Calculated properties

We ran GGA-PBE on ScGaAl2N4 (Pm) and found that its mean bond length between the Ga site and its 4 nearest neighbours is 1.963 Å.
We ran r²SCAN on Ga₅P₄As (Cm) and found that its mean bond length between the Ga site and its 4 nearest neighbours is 2.379 Å.
We ran GGA-PBEsol on YScGa2O6 (P21/c) and found that its mean bond length between the Ga site and its 4 nearest neighbours is 1.899 Å.
We ran PBE+D3(BJ) on GaTaCl₈ (P2) (on the lattice of InTaCl8) (remark: doubtful) and found that its mean bond length between the Ga site and its 4 nearest neighbours is 2.250 Å.
We ran GGA-PBE on Ga₈P₇Sb (Cm) and found that its mean bond length between the Ga site and its 4 nearest neighbours is 2.423 Å.
When Ga₇P₆As (Cm) is calculated with GGA-PBEsol, the mean bond length between the Ga site and its 4 nearest neighbours is 2.369 Å.
When ScGa₂BN₄ (Pm) is calculated with GGA-PBE, the mean bond length between the Ga site and its 4 nearest neighbours is 1.958 Å.
When Ga₈Se₅S₃ (Pm) is calculated with PBE+D3(BJ), the mean bond length between the Ga site and its 4 nearest neighbours is 2.430 Å.
We ran GGA-PBE on Sc₂Ga₃BN₆ (Cm) and found that its mean bond length between the Ga site and its 4 nearest neighbours is 1.986 Å.